Computed values

crystal & space group & system & functional & remark & result \\
\hline
Cs$_2$H$_2$SiP$_4$O$_{14}$ & P$\bar{1}$ & (001) surface, outermost layer O, subsurface Cs, from the bulk band edges & DFT-r2SCAN & - & VBM depth below vacuum 6.84 eV \\
Ag$_2$HgGeS$_4$ & I$\bar{4}$2m & (112) surface, outermost layer S, subsurface Ag$_2$HgGe, from the bulk band edges & DFT-r2SCAN & - & conduction band minimum below the vacuum level 6.21 eV \\
Cd$_4$BeSe$_5$ & I$\bar{4}$ & missing Se atom (v$_{Se}$), 2c site (0, 0.5, 0.25), most favorable growth conditions for this defect & r²SCAN+rVV10 with HSE06 band edges & - & ΔH$_f$ (E$_F$ = E$_{VBM}$ + E$_g$/2) 1.42 eV \\
LaZnAsO & R$\bar{3}$m & (0001) surface, outermost layer Zn, subsurface As & DFT-r2SCAN & - & out-of-plane displacement of outer zinc atoms (positive away from the slab centre) -0.27 Å \\
cubic CaTiO$_3$ & - & (100) surface, outermost layer CaO, subsurface TiO$_2$, from the bulk band edges & DFT-r2SCAN & - & conduction band minimum below the vacuum level 2.31 eV \\
alpha-Al$_2$O$_3$ & - & Zr replacing Al (Zr$_{Al}$) & DFT-HSE06 & shallow levels aren't counted & highest charge state in which the defect is stable 1 e; min. stable charge state -1 e \\
orthorhombic BiB$_3$O$_6$ & - & Bi self-interstitial (Bi$_{i}$) & DFT-HSE06 & - & (3+/5+) level relative to the valence band maximum 0.72 eV; (3+/5+) level's depth below the conduction band minimum 4.65 eV; (+/3+) level relative to the valence band maximum 3.04 eV; (+/3+) level's depth below the conduction band minimum 2.33 eV; (0/+) level relative to the valence band maximum 4.40 eV; donor ionization energy (0/+) 0.98 eV \\
Mg$_2$GeSiN$_4$ & Pmn2$_1$ & Al replacing Si (Al$_{Si}$) & r²SCAN with HSE06 band edges & further charges may be stable & number of unpaired electrons per defect of charge 0 1; number of unpaired electrons per defect of charge -1 0.00 \\
wurtzite MgTe & P63mc & Nd on Mg's site, in the growth that favours it most & r²SCAN+rVV10 with HSE06 band edges & further charges may be stable & formation energy at the VBM for charge state +1 -0.79 eV; formation energy at the VBM for charge state 0 1.65 eV; formation energy at the VBM for charge state -1 5.35 eV; formation energy at the VBM for charge state -2 9.09 eV \\
ScRu2Al & P4/mmm & (100) surface, ending in ScRu over RuAl & DFT-r2SCAN & - & work function Φ 4.26 eV \\
Li$_3$AlF$_6$ & Pna2$_1$ & interstitial H (H$_{i}$) & DD-RSH-CAM & - & (-/+) level relative to the valence band maximum 10.06 eV; (-/+) level's depth below the conduction band minimum 5.50 eV \\
HoV$_6$Sn$_6$ & P6/mmm & (0001) surface, outermost layer Sn, subsurface 3 V & DFT-r2SCAN & - & work function Φ 4.91 eV \\